DFT results

Ni3ZnB4O10 in P1 by r2SCAN+U => mean electron mass 14.00 electron masses
C13H19N3O5 in P21 by r2SCAN+rVV10 => energy above hull 123 meV/atom, cohesive energy 4.72 eV/atom, density 1.49 g/cm³
In3Zn2Ba8 in P2/m by r2SCAN => states at the Fermi level per eV per atom of its element (Ba 5d) 0.62, states at the Fermi level per eV per atom of its element (Zn 3d) 0.004, states at the Fermi level per eV per atom of its element (In 5s) 0.037, states at the Fermi level per eV per atom of its element (In 5p) 0.66
C20H6F10N2O2 in P-1 by r2SCAN+rVV10 => electrons per atom (filled shells, C 2p) 2.4, band centre from the valence band top (filled shells, C 2p) -5.42 eV, electrons per atom (filled shells, H 1s) 0.6, band centre from the valence band top (filled shells, H 1s) -6.09 eV, electrons per atom (filled shells, O 2p) 4.7, band centre from the valence band top (filled shells, O 2p) -3.09 eV
KPu4Cl12 in Im-3 by r2SCAN+U => plasma frequency 0.46 eV, rms Fermi velocity 0.65 ×10⁵ m/s, resistivity times mean free path 161 ×10⁻¹⁶ Ω m², spin polarisation of current 100 %
NiRb2As2 in Cmcm by r2SCAN+rVV10 shifted to the HSE06 gap => theoretical onset above band gap 0.41 eV, onset of direct absorption at 10 per μm 2.21 eV, direct absorption at 589 nm 1.8 per μm, efficiency of an ideal solar cell 0.5 μm thick by direct absorption 18.5 %
Pd3Mg2Ba in P6/mmm by r2SCAN => resistivity times mean free path along worst axis 26.3 ×10⁻¹⁶ Ω m²
Fe2Pd5Au2 in C2/m by r2SCAN => plasma frequency 4.79 eV, rms Fermi velocity 4.87 ×10⁵ m/s, resistivity times mean free path 14.0 ×10⁻¹⁶ Ω m², lowest plasma frequency 4.49 eV, highest plasma frequency 5.07 eV, resistivity times mean free path along best axis 12.1 ×10⁻¹⁶ Ω m²